We ran rev-vdW-DF2 on solid Cu3(C9H24N3Si2)2(hmds) (C9H24N3Si2 has SMILES CN(C)C(=N[Si](C)(C)C)[N-][Si](C)(C)C) (molecular solid, C2/c, 2 f.u. per primitive cell) (remark: this method missed its lab check on differences between like compounds) and found that its change in zero-point energy on sublimation is -2.7 kJ/mol. We ran rev-vdW-DF2 on crystalline V(acac)3 (molecular crystal, space group P21/c) (remark: this method missed its lab check on differences between like compounds) and found that its change in zero-point energy on sublimation is -6.1 kJ/mol.